Calculated properties

* ilmenite-type MgSnO3 (0001) [R-3], thickness t = 18.8 Å: revPBE+D3(BJ) IP 6.3 eV